First-principles data

compound & symmetry & functional & EFG V$_{zz}$ (Ir) [×10²¹ V/m²] & quadrupole asymmetry parameter for iridium & absolute value of eQV_zz/h at the iridium nucleus [MHz] & position of the highest-frequency peak in the iridium NQR spectrum [MHz] & EFG V$_{zz}$ (Pt) [×10²¹ V/m²] & quadrupole asymmetry parameter for platinum \\
\hline
AgPt$_{2}$IrBa$_{8}$ & P2/m, No. 10 & r²SCAN & -2.00 & 0.67 & 39.5 & 21.2 & -5.66 & 0.95 \\